First-principles data

Task: estimate the DFT-r2SCAN result for tetragonal WIr2Zn [#123].
Answer: unscreened plasma energy of free electrons 6.97 eV, least unscreened plasma energy over polarisations 6.55 eV, sunlight absorbed by an opaque piece 37 %, daylight through a 10 nm film 14 %, width of hyperbolic range 0.00 eV and mean interband ε2 from 800 to 2500 nm 23

Task: estimate the DFT-r2SCAN result for tetragonal CaCu2O2 [#141].
Answer: bulk over shear modulus 2.97, longitudinal sound speed 5.12 km/s, transverse sound speed 2.47 km/s, mean sound speed 2.78 km/s, Debye temperature 351 K and minimum lattice thermal conductivity 1.0 W/(m K)

Task: estimate the DFT-r2SCAN result for orthorhombic LaNiAg [#63].
Answer: field gradient Vzz (La) 3.62 ×10²¹ V/m², field gradient's asymmetry (La) 0.21, quadrupole coupling size (La) 18.0 MHz, highest NQR line (La) 3.85 MHz, field gradient Vzz (Ni) 5.26 ×10²¹ V/m² and field gradient's asymmetry (Ni) 0.48

Q: What does DFT-r2SCAN give for In3Ga12Sn [P4/mmm]?
A: The permittivity at 633 nm (ε1) is -49 and the permittivity at 633 nm (ε2) is 25.

Task: estimate the DFT-r2SCAN result for cubic Rb2NpPuO6 [#225].
Answer: distance to the next valence band of its spin 0.06 eV

Q: What does r²SCAN+rVV10 give for tetragonal CaGa2Se4 (calcium selenogallate) [#97]?
A: The field gradient Vzz (Ca) is 0.50 ×10²¹ V/m², the field gradient's asymmetry (Ca) is 0.00, the quadrupole coupling size (Ca) is 0.495 MHz, the highest NQR line (Ca) is 0.106 MHz, the field gradient Vzz (Ga) is 1.41 ×10²¹ V/m² and the field gradient's asymmetry (Ga) is 0.69.

Q: What does r²SCAN+U give for monoclinic Tl2BaFe3F12 [#12]?
A: The field gradient Vzz (Tl) is -11.9 ×10²¹ V/m², the field gradient's asymmetry (Tl) is 0.20, the field gradient Vzz (Ba) is 8.29 ×10²¹ V/m², the field gradient's asymmetry (Ba) is 0.80, the quadrupole coupling size (Ba) is 47.3 MHz and the highest NQR line (Ba) is 26.1 MHz.

Task: estimate the DFT-r2SCAN result for orthorhombic CrCo5Ir6 [#71].
Answer: formation energy 0.01 eV per atom

Q: What does DFT-r2SCAN give for monoclinic VAu [#12]?
A: The volume is 15.9 Å³ per atom.

Q: What does r²SCAN shifted to the HSE06 gap + SOC give for orthorhombic Bi2BrF5 [#71]?
A: The refractive index at long wavelengths is 2.09, the electronic permittivity is 4.36, the refractive index at 589 nm is 2.19, the birefringence at long wavelengths is 0.340, the birefringence at 589 nm is 0.437 and the Abbe number is 15.

Q: What does r²SCAN+U give for monoclinic Na2Co2B12O21 [#15]?
A: The electrons per atom (filled shells, Co 3d) is 7.2, the band centre from the valence band top (filled shells, Co 3d) is -2.40 eV, the electrons per atom (filled shells, B 2p) is 1.1, the band centre from the valence band top (filled shells, B 2p) is -6.11 eV, the electrons per atom (filled shells, O 2p) is 4.9 and the band centre from the valence band top (filled shells, O 2p) is -4.23 eV.

Q: What does r²SCAN+rVV10 give for orthorhombic BaPdThSe3 [#63]?
A: The band centre from the valence band top (filled shells, Th 5f) is -1.86 eV, the electrons per atom (filled shells, Se 4p) is 4.7 and the band centre from the valence band top (filled shells, Se 4p) is -3.17 eV.

Task: estimate the DFT-r2SCAN result for Th6Mn23-type Lu6Fe23 [Fm-3m].
Answer: mean Bader charge (Lu) 1.38 e and mean Bader charge (Fe) -0.36 e

Q: What does r²SCAN+U shifted to the HSE06 gap give for monoclinic Ba3Ce2O6 [#12]?
A: The computed onset above band gap is 0.09 eV, the onset of direct absorption at 10 per μm is 1.57 eV, the direct absorption at 589 nm is 6.2 per μm and the efficiency of an ideal solar cell 0.5 μm thick by direct absorption is 30.0 %.

Q: What does DFT-r2SCAN give for monoclinic Na3La2YS6 [#12]?
A: The formation energy is -2.13 eV per atom.

Task: estimate the r²SCAN+rVV10 shifted to the HSE06 gap result for triclinic KCu2TcBr8 [#2].
Answer: computed onset above band gap 0.03 eV, onset of direct absorption at 10 per μm 0.98 eV, direct absorption at 589 nm 12 per μm and efficiency of an ideal solar cell 0.5 μm thick by direct absorption 28.2 %